Calculated properties

ordered Sc4.5Al1.5N [P-3m1, trigonal], cadmium-for-aluminum substitution (site 2 of 2), 1 in 6 by PBEsol -> density of states within about 0.4 eV of the Fermi level 0.726 states/eV per atom
ZnWN2 [P6_3mc, hexagonal], tantalum-for-tungsten substitution, 1 in 8 by r2SCAN -> density of states within about 0.4 eV of the Fermi level 0.081 states/eV per atom
SrFeGa4 [Pmma, orthorhombic], aluminum-for-gallium substitution (4-fold site), 1 in 16 by r2SCAN -> density of states within about 0.4 eV of the Fermi level 0.408 states/eV per atom, spin polarisation near the Fermi level -36.36 %, largest spin moment on one atom 1.913 μB
W5MoN6 [P3m1, trigonal], neutral nitrogen monovacancy (site 3 of 6), 48-atom cell by PBEsol -> density of states within about 0.4 eV of the Fermi level 0.658 states/eV per atom
ZrTi5C6 [C2/m, monoclinic], neutral titanium monovacancy (site 2 of 3), 36-atom cell by PBEsol -> density of states within about 0.4 eV of the Fermi level 0.253 states/eV per atom
TiV2MoN4 [P3m1, trigonal] by mBEEF -> density of states within about 0.4 eV of the Fermi level 0.405 states/eV per atom
Ti4GeC2Bi [P-6m2, hexagonal], neutral antisite titanium on the bismuth sublattice, 32-atom cell by HSEsol -> density of states within about 0.4 eV of the Fermi level 0.432 states/eV per atom
ordered TiSbTe0.5Se0.5 [Imm2, orthorhombic] by PBEsol -> density of states within about 0.4 eV of the Fermi level 0.321 states/eV per atom, energy of mixing from TiSbTe and TiSbSe in the Immm structure 18.74 meV/atom
In2AlSb3 [Cmc2_1, orthorhombic], germanium-for-aluminum substitution, 1 in 4 by r2SCAN -> density of states within about 0.4 eV of the Fermi level 0.316 states/eV per atom
V2Ir3Zn [P4/mmm, tetragonal], gold-for-zinc substitution, 1 in 4 by r2SCAN+D3(BJ) -> density of states within about 0.4 eV of the Fermi level 0.836 states/eV per atom
TiCuAl5 [R3m, rhombohedral], tin-for-aluminum substitution (site 4 of 5), 1 in 20 by LDA -> density of states within about 0.4 eV of the Fermi level 0.592 states/eV per atom
Y2Ir4NiGa3 [C222, orthorhombic], zinc-for-gallium substitution (4-fold site), 1 in 9 by HSE06 -> density of states within about 0.4 eV of the Fermi level 0.428 states/eV per atom
δ′-Ti2N by AM05 -> density of states within about 0.4 eV of the Fermi level 0.467 states/eV per atom
Ni4Ag3In3 [P-3m1] by optB86b-vdW -> density of states within about 0.4 eV of the Fermi level 0.578 states/eV per atom
Au4Cu5 [I4/mmm, tetragonal] by PBEsol -> density of states within about 0.4 eV of the Fermi level 0.279 states/eV per atom
Ba3SrPt [R-3m], Ca substituting for Sr, 1 in 7 by HISS -> density of states within about 0.4 eV of the Fermi level 0.636 states/eV per atom